DFT results

We ran DD-PBE0 on HSE06 geometries on substitutional W on the Hf site neighboring substitutional Sr on the Hf site in monoclinic HfO$_2$ (spin-1 center in the -2 charge state, symmetry close to C1) and found that its spin population summed over all Hf atoms is 0.08 electrons, its spin population summed over all O atoms is 0.45 electrons, its spin population summed over all Sr atoms is 0.00 electrons and its spin population summed over all W atoms is 1.47 electrons.
When near-interfacial O_i defect in an a-HfO$_2$/a-In$_2$O$_3$ stack (in amorphous In$_2$O$_3$, 1.0 Å from interface 1, coordinated by 1 Hf and 2 In in charge state +2 and by 2 Hf and 2 In in charge state -2) is calculated with r²SCAN (remark: one site in one model; the glass itself may hold the carrier; the defect moves or rebonds away from this site; not converged with the cell's size; the same calculation in HSE06 missed its lab check), the +2/0 trap level above the valence band edge of amorphous In$_2$O$_3$ is 0.44 eV.
When the reaction Hf-O + H2 → Hf-H + H-O of one molecule with one Hf-O bond in Hf$_2$Si$_2$O$_5$N$_2$ (amorphous) (at one 1.96 Å bond picked for a low transition state, with the attacked Hf bonded to 4 O and 2 N, and the leaving O to 1 Si and 1 Hf at an angle of 131° to the bond) is calculated with rev-vdW-DF2 on r²SCAN+rVV10 geometries (remark: the same calculation in r2SCAN+rVV10 missed its lab check on reaction energies; a learned potential made the glass; other bonds change too; the search is unsure in glasses with a metal; the attacked bond doesn't fully break), the energy of the product minus that of the free molecule plus the empty glass is 0.88 eV.
When atomic chlorine adsorbed on the Si-terminated (10-12) surface of NbSi$_2$ with 16.3 preadsorbed fluorine atoms per nm² (supercell area of 1.53 nm²) is calculated with optB88-vdW//rev-vdW-DF2 (remark: the same calculation in rev-vdW-DF2 missed its lab check on clean surfaces; the surface itself rearranges; the layer has a lower arrangement that the search missed; may include a further rebuilding of the surface), the adsorption energy E$_{ads}$ (negative = bound) is -2.85 eV.
We ran HSE06 ΔSCF on r²SCAN+rVV10 geometries on a surface O atom (bonded to 3 Zn; 2.7 Å below the adsorbate-free surface's top heavy atom) beside intact adsorbed SiMe3Cl on fluorinated wurtzite ZnO(10-10) with 11.9 F per nm² (adsorbed at a surface density of 0.75 × 10¹⁴ per cm²) (remark: its lab check passed, but had no case like this; the surface is metastable, as it has a lower form; at best metastable, as a reacted form is lower; a bond of the surface opens) and found that its O 1s binding energy (referenced to the vacuum level of the adsorbate-free surface, calibrated to one measured line) is 536.53 eV and its O 1s core-level shift with respect to the substrate line is -0.72 eV.
When the reaction Co(EtCp)2* → Co(cyclo[C(CHCH3)CHCHCHCH])(EtCp)* + H* on Si-terminated CoSi2(111) precovered with 8.1 H per nm² (supercell area of 1.49 nm²) is calculated with r²SCAN+rVV10//rev-vdW-DF2 (remark: the same calculation in rev-vdW-DF2 missed its lab check on clean surfaces' barriers; the layer has a lower arrangement that the search missed; it binds differently on the clean surface), the ΔE$_a$,app (covered − clean), with gas-phase reference states is 0.48 eV.
When a Si atom (in C6H18SbSi2Sn; bonded to 3 C and Sb; one of 2 alike) of the adsorbed product of the step O-SnCl* + Sb(SiMe3)3 → O-Sn(Sb(SiMe3)2)* + SiMe3Cl (earlier: SnCl2 binds at O-H and loses Cl as HCl) on hydroxylated α-cristobalite SiO$_2$(101) (single silanols, 4.9 OH/nm²) (adsorbed at a surface density of 0.61 × 10¹⁴ per cm²) is calculated with PBEsol ΔSCF on r²SCAN+rVV10 geometries (remark: its lab check passed, but had no case like this; the product may have lower forms; less sure, as electrons probably drifted into a level that the hole pulls down), the Si 2p3/2 binding energy (referenced to the vacuum level of the adsorbate-free surface, calibrated to one measured line) is 105.24 eV and the Si 2p3/2 core-level shift with respect to the substrate line is -3.16 eV.
We ran DD-r²SCAN + one-dimensional multiphonon theory with HSE06 coupling on an O vacancy in MgO (total spin moment of 1 μB in the +1 charge state and 0 μB in the 0 charge state) (remark: other routes probably dominate; such values missed their lab check badly, and real capture can be far faster) and found that its direct non-radiative multiphonon capture cross-section for electrons at 300 K, defect initially in charge state +1 is 4.7e-21 cm².
When the bond scission of adsorbed CH$_2$CCHC that gives CHCCHC* and H* on iridium (100) is calculated with RPBE//rev-vdW-DF2 (remark: not checked against measurements), the reaction energy with each species adsorbed separately is -0.55 eV.
We ran LAK on r²SCAN geometries on an O atom (bonded to 3 In; 3.06 Å from the defect) at an O vacancy with one H 2.4 Å away (charge -1; as H on metal; the missing O was bonded to 1 In and 3 Zn; the metals nearest to the vacant site are In at 1.7 Å, Zn at 1.8 Å, Zn at 2.0 Å, Zn at 2.3 Å and In at 3.3 Å) in amorphous oxide of In and Zn in the atomic ratio 1:3 (remark: such values missed their lab check; a learned potential made the glass; it may ionize in a larger cell; metals trap two of the electrons, and in HSE06 such forms are almost never as stable as charge +1) and found that its NQCC C_Q for ¹⁷O is 4.19 MHz.
We ran RPBE on rescaled r²SCAN geometries on (0001) cleavage through a layer of substitutional Y on Ru sites in Ru (P6$_3$/mmc) (3.95 Y atoms/nm² (1 per 4 primitive surface cells), charge-neutral supercell, cleaved between atomic layers 2.13 Å apart) (remark: the same calculation in r2SCAN missed its lab check) and found that its change in relaxed ideal work of fracture per Y atom (energy at the new surface minus that in the bulk, negative if embrittling) is -2.53 eV and its relative change in relaxed W$_{sep}$ vs. the pure crystal is -32.1 %.
We ran ωB97X-D3(BJ) on the reactant complex of the gas-phase protolysis Co(acac)2 + HN(CH3)2 → Co(N(CH3)2)(acac) + Hacac (quartet; Hacac: acetylacetone (enol), acac: acetylacetonate) and found that its S$_{rel}$ (298 K, 1 bar, separated reactants as zero) is -155.0 J/(mol K), its Hirshfeld group charge Q of the atoms originating from the first reactant is -0.21 e and its spin density summed over the first reactant's atoms is 2.94.